1. monoclinic gallium oxide, (100) facet, t_film = 18.2 Å: RPBE (remark: doubtful: it includes the strain energy of another functional's geometry) surface energy per unit area 0.31 J m⁻²